Q: What does LAK + Boltzmann transport give for melt-quenched SiO2 thin film on CsCl-type RuAl(110) (layer of 39 atoms per nm², mean of 2 samples, 101 Å² surface cell) (remark: the same calculation in r2SCAN missed its lab check on pure metals; a learned potential made the layer)?
A: The diffuse scattering fraction 1 - p (0 for specular scattering) is 0.738, the Δρ·d per surface, thick-film limit, averaged over current directions is 8.08 μΩ cm nm, the surface-scattering contribution to the resistivity–thickness product per surface, thick-film limit, current along [001] is 4.35 μΩ cm nm and the surface-scattering contribution to the resistivity–thickness product per surface, thick-film limit, current along [1-10] is 11.81 μΩ cm nm.

Q: What does HSE06 ΔSCF on r2SCAN geometries give for an In atom (neighbours O at 2.06, 2.16 and 2.20 Å; H at 1.70 Å; nearest metal Zn at 3.02 Å; 1.7 Å from the defect) at an O vacancy holding two H (charge 0; as two H on metals; the missing O was bonded to 3 In and 1 Ga; nearest metals Ga at 1.8 Å, In at 2.3 Å, In at 2.7 Å, In at 2.7 Å and In at 3.4 Å) in amorphous multicomponent oxide with In, Ga and Zn cations in a mole ratio of 3:1:1 (remark: not checked against measurements; a learned potential made the glass)?
A: The In 3d XPS binding energy shift vs. the mean over In atoms in the defect-free film is -0.10 eV.

Q: What does r2SCAN ΔSCF give for F on O's site next to Na on Zn's site in wurtzite ZnO (P63mc) (charge 0, atom: F with 3 Zn at 2.10 to 2.13 Å and 1 Na at 2.19 Å, part of the defect) (remark: such values missed their lab check, which had only other elements)?
A: The F 1s core-level binding energy shift relative to substitutional F on the O site in charge state +1 is -0.39 eV, the F 1s BE shift due to initial-state effects, relative to the F-on-O defect at q = +1 is -0.67 eV and the final-state contribution to the F 1s core-level shift relative to F on the O site in charge state +1 is 0.28 eV.

Task: estimate the r2SCAN-D4//ωB97X-D3(BJ) result for gas-phase dissociative attachment (e + As(CF3) → CF3 + As⁻) (remark: not checked against measurements).
Answer: thermochemical threshold at 0 K 1.43 eV

Task: estimate the LAK + Landauer transport result for the O interstitial solute at the 64° (8 -9 1 12)/(3 2 -5 -18) asymmetric GB in hcp-Ru (site ranked 82 of 159 from the most stable by a learned potential, 0.8 solute atoms per nm²) (remark: the same calculation in r2SCAN missed its lab check on pure metals' clean boundaries).
Answer: impurity-induced excess boundary resistance (resistance × area) 0.025 fΩ m², ASR (area-specific resistance) 0.724 fΩ m², mean probability of electron backscattering into the (8 -9 1 12) grain for incidence from that grain 54.7 %, mean probability of electron backscattering into the (3 2 -5 -18) grain for incidence from that grain 56.6 % and Landauer–Büttiker conductance per unit area 0.7687 ×10¹⁵ S/m²

Task: estimate the RPBE//PBE0-D3(BJ) result for the gas-phase reaction CH3N(CH3)CH2CH2NCH2 → CH3N(CH2)CH3 + CH2NCH2 (remark: not checked against measurements).
Answer: ΔHr(T = 298 K) 218.8 kJ/mol

Q: What does r2SCAN with semicore states give for an O atom (bonded to 2 Ga and 2 Zn at 1.86 to 2.14 Å) in amorphous multicomponent oxide with In, Ga and Zn cations in a mole ratio of 1:1:2 (defect-free, quenched sample 3) (remark: such values missed their lab check; a learned potential made the glass)?
A: The C_Q(¹⁷O) is 3.20 MHz.

Q: What does B2GP-PLYP-D3(BJ)//ωB97X-D3(BJ) give for gaseous RhOI2 (name: diiodooxorhodium) (remark: not checked against measurements; probably a little low, as the bonds to iodine come out too short)?
A: The EA (vertical) is 2.63 eV.